crystal	case	functional	remark	log10 of the rate constant in cm³ molecule⁻¹ s⁻¹ (100 °C, high-pressure limit)	log10 of the rate constant in cm³ molecule⁻¹ s⁻¹ (200 °C, high-pressure limit)	log10 of the rate constant in cm³ molecule⁻¹ s⁻¹ (300 °C, high-pressure limit)	log10 of the rate constant in cm³ molecule⁻¹ s⁻¹ (400 °C, high-pressure limit)
the gas-phase reaction CH3CH2SH + Si(NH2)4 → NH3 + Si(NH2)3(SCH2CH3)	second reactant: a molecular model of an amino group; surface modeled: silicon nitride	transition-state theory with Eckart tunneling on ωB97M-V//ωB97X-D3(BJ)	not checked against measurements; part of the path wasn't followed, so the barrier may be higher	-26.4	-24.0	-22.4	-21.3